amorphous In-Ga-Zn-O (In:Ga:Zn = 2:3:1), In atom (bonded to 6 O; 3.89 Å from the defect) at an O vacancy with one H 2.9 Å away (charge -1; as H on metal; the missing O was bonded to 1 In and 2 Ga; the metals nearest to the vacant site are Ga at 1.4 Å, Ga at 1.6 Å, In at 2.2 Å, Ga at 2.8 Å and Ga at 3.5 Å) | LAK on r2SCAN geometries (remark: such values missed their lab check, which had only other elements; a learned potential made the glass; metals trap two of the electrons, and in HSE06 such forms are almost never as stable as charge +1; the sign means little, as η is near 1) | nuclear quadrupole interaction constant C_Q(¹¹⁵In): 170 MHz
bare Ir(111), surface Ir atom (bonded to 9 Ir, and to C and Ru of the adsorbate; 0.2 Å above the adsorbate-free surface's top heavy atom) beside intact adsorbed RuCp2, coverage 0.98 per nm² | PBEsol ΔSCF on r2SCAN+rVV10 geometries (remark: its lab check passed, but had no case like this; partly dissociated, with a bond stretched by over 18%; at best metastable, as a reacted form is lower) | Ir 4f7/2 BE (vs. E_F, one-point calibration to experiment): 60.44 eV | Ir 4f7/2 chemical shift referenced to the substrate's own Ir 4f7/2 line: -0.37 eV
NiSi₂ [Fm3̄m], Al hopping between interstitial positions | RPBE on r2SCAN geometries (remark: not checked against measurements) | migration energy for three-dimensional diffusion: 1.33 eV | formation energy of the highest transition state for Al migration, referenced to bulk Al: 4.21 eV
reaction chd* → cyclo[CH2CHCHCHCHCH]* + H* on Ru(0001) precovered with 11.8 H per nm², 1.02 nm² cell, chd: 1,3-cyclohexadiene | r2SCAN+rVV10//rev-vdW-DF2 (remark: the same calculation in rev-vdW-DF2 missed its lab check on clean surfaces' barriers) | forward barrier E_a,fwd, referenced to the adsorbed reactant: 0.23 eV | coverage-induced shift of the transition-state energy from its clean-surface value, both relative to the gas phase: 1.06 eV
SiCl₃CH₃(ads) on the mixed Si–Ti termination of C54-TiSi₂(131) (unit cell edges a < b < c) | rev-vdW-DF2 | ΔE_ZPE upon adsorption: 0 eV | total net Bader charge summed over the adsorbate atoms: -0.08 e | work-function difference between the surface with and without the adsorbate, one adsorbate per 1.11 nm²: -0.63 eV | harmonic ν_max of the adsorbate: 3032 cm-1
amorphous HfO2 with 6.7 F per nm², Cl atom (bonded to Ti, and to 2 Hf of the surface) of intact adsorbed TiCl4, coverage 0.84 per nm² | r2SCAN on r2SCAN+rVV10 geometries (remark: one small patch, and a learned potential made the glass; the surface is metastable, as it has a lower form; a bond of the surface opens) | ground-state partial charge on Cl from Bader analysis: -0.62 e | atoms-in-molecules (AIM) charge on Cl with the core vacancy present and its charge counted: 0.03 e | change in adsorbate Bader electron population from the ground state to the core-hole state (overestimates electron transfer): 0.22
amorphous In-Ga-Zn-O (In:Ga:Zn = 4:2:3), O atom (bonded to 1 In, 1 Ga and 2 Zn; 3.27 Å from the defect) at an O vacancy (charge +2; the missing O was bonded to 1 In, 1 Ga and 1 Zn; nearest metals In at 2.3 Å, Zn at 2.7 Å, Zn at 2.7 Å, Ga at 3.2 Å and Ga at 3.4 Å) | LAK on r2SCAN geometries (remark: such values missed their lab check; a learned potential made the glass; includes a lasting rearrangement of the glass) | nuclear quadrupole coupling constant C_Q of ¹⁷O: 1.45 MHz
rutile GeO₂ [P4₂/mnm], Al–Si complex (Al_Ge–Si_Ge), charge 0, spin 1/2, about Cs symmetry, nucleus: O with 2 Ge at 1.85 to 1.87 Å and 1 Al at 1.91 Å, 2.7 Å from the atom with the most spin, mean of 2 alike | DD-PBE0 on HSE06 geometries | a_iso(¹⁷O): -4.52 MHz | anisotropic ¹⁷O hyperfine coupling constant b (A∥ = a + 2b): -4.71 MHz | ¹⁷O C_Q: 6.87 MHz | integrated spin magnetization in the atom's Voronoi volume: 0.024 electrons
HfZrO4 [P21], Pt on Hf's site, an ordered alloy | DD-RSH-CAM | nearest-neighbor Pt-O distance (charge state -1): 2.01 Å | Pt off-site displacement, q = -1: 0.30 Å | nearest-neighbor Pt-O distance (charge state -2): 1.97 Å | Pt off-site displacement, q = -2: 0.92 Å | nearest-neighbor Pt-O distance (charge state -4): 2.00 Å | Pt off-site displacement, q = -4: 1.26 Å
bare Ta(110) surface, reaction AlMe2* → AlMe* + Me* (further dissociation; following AlMe3 → AlMe2* + Me*; the grafted Al is bonded to four Ta of the surface), 1.23 nm² cell | transition-state theory on r2SCAN+rVV10 (remark: not checked against measurements) | log10 of the rate constant in s⁻¹ from the start of the path at 100 °C: 12.0
CoSi₂ [Fm3̄m], Nb in solid solution, rich limits set by the pure elements or spontaneous vacancies, ignoring other compounds | r²SCAN (remark: not checked against measurements) | equilibrium activation energy for diffusion by the interstitial mechanism, relative to its most stable site (Co-rich limit): 2.94 eV | equilibrium activation energy for diffusion by the interstitial mechanism, relative to its most stable site (Si-rich limit): 2.69 eV
TiC [Fm-3m], cleavage on the (210) plane, cut between atomic planes 0.97 Å apart, with Ti and C outermost on both sides | r²SCAN | surface broken bond density D_b: 28.7 per nm² | longitudinal elastic constant normal to the plane: 523 GPa
the aqueous cleavage of the Si-Ge bond of SiH(GeH3)2-GeH3 (a cluster model of SiGe) by HF with H3O⁺, 3 further explicit waters, etchant at 1 mol/L, its parts already together, direct path with no adduct | r2SCAN-D4/SMD//B3LYP-D4 (remark: this method missed its lab check) | G(reactant complex) − G(separated reactants) at 25 °C: 32.6 kJ mol⁻¹ | Gibbs energy at 25 °C of the activated complex (formation of Si–F, rupture of Si–Ge, 3 hydrogen transfers) taking the separated reactants as zero: 138.6 kJ mol⁻¹ | G(product complex) − G(separated reactants) at 25 °C: -19.3 kJ mol⁻¹
monoclinic ZrO2 [P21/c], interstitial C, net spin 1 μB at charge +3 and 0 μB at charge +2, in a metastable form at charge +3 | r²SCAN (remark: one charge is never the lowest (negative U); such energies were too low in their lab check) | photon energy of vertical emission on electron capture at charge +3, if radiative: 2.36 eV
the aqueous cleavage of the Si-Si bond of SiH(OSiH3)(SiH3)-SiH3 (a cluster model of silicon's native oxide) by water (helped by NH3), 3 further explicit waters, etchant at 1 mol/L, associative path | ωB97M-V/SMD//B3LYP-D4 (remark: this method missed its lab check) | electronic energy ΔE of the product complex referenced to the free reactants: -135.5 kJ mol⁻¹
short-circuited W(110)/Hf₀.₅Zr₀.₅O₂(001)/W(110) capacitor with a polar Pca2_1 film, 8 cation planes thick, ordered alloy, bcc W strained to fit the film, abrupt single-domain model, polarization counted from cubic fluorite, with Ti in place of the metal of the electrode's first plane at its top interface, polarized toward the top interface, at the interface that the polarization points toward | r2SCAN+rVV10 (remark: not checked against measurements; the film reconstructed here) | surface density of contacts between the film's O and the electrode's Ti: 22.7 per nm² | closest O(film)···Ti(electrode) contact: 1.94 Å | average O–Ti contact length (O in the film, Ti in the electrode): 2.15 Å | surface density of contacts between the film's Zr and the electrode's Ti: 16.4 per nm² | closest Zr(film)···Ti(electrode) contact: 2.77 Å | average Zr–Ti contact length (Zr in the film, Ti in the electrode): 3.35 Å
splitting of CH₂CCHC(CH)O* into CH₂CCHCO* + CH* on the mixed aluminum/ruthenium-terminated RuAl(110) surface | harmonic transition-state theory on RPBE//rev-vdW-DF2 | decadic logarithm of the forward rate coefficient in s⁻¹ at 200 °C: 8.3 | decadic logarithm of the forward rate coefficient in s⁻¹ at 300 °C: 9.1 | decadic logarithm of the forward rate coefficient in s⁻¹ at 400 °C: 9.8 | log10 of the reverse rate constant in s⁻¹ at 300 °C, per site at unit coverages: 4.3
amorphous La2Si2O7, one N2 molecule, at one cell's lowest site, centred 1.54 Å from the nearest atom of the undisturbed glass, closest contact N to La 2.73 Å, at rest | r2SCAN+rVV10 (remark: a learned potential made the glass; bonds of the glass change) | molecular Bader charge: -0.06 e | molecular bond length d: 1.109 Å | maximum displacement magnitude among the glass matrix atoms: 2.13 Å | strain energy of the glass network: 0.75 eV | strain energy remaining after removal of the gas: 0.59 eV
a regular N atom near the interface of nitrided SiO2 on the polar faces of 4H-SiC, 1.0 Å into the 4H-SiC from interface 2, the C face, (000-1), of 4H-SiC against nitrided SiO2, total charge +1, reaction: H in a bond of the channel → H on the interface's N | HSE (remark: one path at one site in one model; the reactants have a lower arrangement; not checked against measurements) | forward barrier height: 0.39 eV | E_FS − E_IS: -0.48 eV
wurtzite GaN [P63mc], Mn on Ga's site next to interstitial Be, charge +1, Cs symmetry | HSE06 at r2SCAN's lattice | mean separation of the defect's beryllium atom from 3 neighbouring nitrogen atoms: 1.684 Å
4H-SiC(0001), with one OH on each top Si atom, ordered monolayer of the silanetriol C6H7F9O3Si (O-H* + R-Si(OH)3 → O-Si(OH)2R* + H2O, R = 1H,1H,2H,2H-perfluorohexyl), 3.05 molecules per nm², 1 per cell | BEEF-vdW on rev-vdW-DF2 geometries (remark: not checked against measurements; on the hexagonally stacked one of this polytype's two terraces; the silanes aren't cross-linked) | per-molecule reaction energy ΔE_r (from the uncoated surface and gaseous reactant, ΔE_r < 0 favorable): -0.69 eV
the gas-phase oxidative addition Ir(acac)(CO) + PH3 → IrH(acac)(PH2)(CO), acac: acetylacetonate | r2SCAN-D4//ωB97X-D3(BJ) (remark: the same calculation in ωB97M-V missed its lab check on transition metals' reaction enthalpies) | heat of reaction ΔH at 298 K: -216.7 kJ mol⁻¹
the gas-phase ligand exchange Co(tmeda)Cl2 + Al(CH3)3 → Co(tmeda)(CH3)Cl + Al(CH3)2Cl, tmeda: tetramethylethylenediamine | ωB97X-D3(BJ) | entropy change of the reaction at 298 K and 1 bar: 13.7 J/(mol K) | ΔZPE of reaction: -0.6 kJ mol⁻¹
TaN(001)/a-Al₂O₃/TaN(001) stack, Al atom (bonded to 3 O at 1.74 to 2.04 Å and 1 N at 1.89 Å; 2.0 Å into the amorphous Al2O3 from the electrode's outer plane) in a stack | LAK ΔSCF on r2SCAN geometries (remark: atoms' shifts narrowly missed their lab check; one small model of the interface; the stack has a lower, rebuilt form; the oxide's binding energies are probably too high) | Fermi-level-referenced Al 2p binding energy (calibrated with one measured line): 75.37 eV